Formula  System  Theory  Remark  Infrared band strength per cell for out-of-plane polarisation [km/mol]
α-cristobalite SiO2(101) with 4.9 single silanols per nm²  band of the bend of OH bonded to La and Si (mixed with the antisymmetric Si-O stretch of O bonded to La and two Si; the highest in wavenumber of 3 such; one mode per cell) at the reacting site after the step La-O-H* + HfCl4 → La-O-HfCl3* + HCl (earlier: LaCp3 binds at O-H and loses Cp as CpH, then H2O replaces the grafted group's Cp with OH, releasing CpH (twice)), 1.6 nm² cell  r²SCAN+rVV10  not checked against measurements; the product may have lower forms  120